Calculated properties

When BST 50/50 (P4/mmm) (+2.4% equibiaxial strain in (110)) is calculated with DFT (PBEsol), the hole effective mass (harmonic mean over directions) is 1.149 m₀, the energy relative to the unstrained structure is 14.07 meV per atom and the half-trace of the in-plane stress tensor (compression negative) is 7.584 GPa. When HfSSe (P3m1) (-1% biaxial strain in the (0001) plane) is calculated with PBE+D3(BJ), the energy relative to the unstrained structure is 2.375 meV per atom and the half-trace of the in-plane stress tensor (compression negative) is -1.614 GPa. We ran r2SCAN meta-GGA on NbWGeSi3 (Cm) (at 8 GPa) and found that its atomic volume is 13.9 Å^3/atom. When monoclinic AlNbO4 (C2/m) is calculated with HSE06@PBE, the calculated lowest direct band-gap energy E_dir is 5.747 eV.